We ran DFT (r2SCAN) on amorphous Al0.9Mg0.1O1.45 on InP (remark: a learned potential made the glass; this method failed its lab check) and found that its insulator density is 3.007 g/cm³ and its insulator's optical permittivity is 2.719.
When amorphous CaO on monolayer MoTe2 is calculated with DFT (r2SCAN) (remark: a learned potential made the glass; this method failed its lab check), the insulator density is 2.974 g/cm³ and the insulator's optical permittivity is 3.377.
We ran DFT (r2SCAN) on the a-Sc0.7Al0.3O1.5/InSb interface (remark: a learned potential made the glass; this method failed its lab check) and found that its insulator density is 3.483 g/cm³ and its insulator's optical permittivity is 3.746.
We ran DFT (r2SCAN) on the a-Ti0.7Y0.3O1.85/4H-SiC interface (remark: a learned potential made the glass) and found that its insulator density is 3.979 g/cm³ and its insulator's optical permittivity is 4.417.
We ran DFT (r2SCAN) on amorphous Al0.7Pr0.3O1.5 on 4H-SiC (remark: a learned potential made the glass) and found that its insulator density is 4.199 g/cm³ and its insulator's optical permittivity is 3.103.
When amorphous Ba0.6Al0.4O1.2 on GaN is calculated with DFT (r2SCAN) (remark: a learned potential made the glass), the insulator density is 4.589 g/cm³ and the insulator's optical permittivity is 3.132.
We ran DFT (r2SCAN) on the a-Sr0.8In0.2O1.1/4H-SiC interface (remark: a learned potential made the glass) and found that its insulator density is 4.669 g/cm³ and its insulator's optical permittivity is 3.442.
When amorphous Al2O3 on In2AsP is calculated with DFT (r2SCAN) (remark: a learned potential made the glass; this method failed its lab check), the insulator density is 3.015 g/cm³ and the insulator's optical permittivity is 2.713.
When the a-Al0.5Ca0.5O0.91N0.23/Si3Ge interface is calculated with DFT (r2SCAN) (remark: a learned potential made the glass; this method failed its lab check), the insulator density is 2.921 g/cm³ and the insulator's optical permittivity is 3.241.
We ran DFT (r2SCAN) on the a-Ti0.9Ga0.1O1.95/GaN interface (remark: a learned potential made the glass) and found that its insulator density is 3.350 g/cm³ and its insulator's optical permittivity is 4.350.
When the a-Al0.7Zn0.3O1.35/4H-SiC interface is calculated with DFT (r2SCAN) (remark: a learned potential made the glass), the insulator density is 3.555 g/cm³ and the insulator's optical permittivity is 2.878.
When the a-Nb0.9Hf0.1O2.45/ML MoS2 interface is calculated with DFT (r2SCAN) (remark: a learned potential made the glass; this method failed its lab check), the insulator density is 4.241 g/cm³ and the insulator's optical permittivity is 4.220.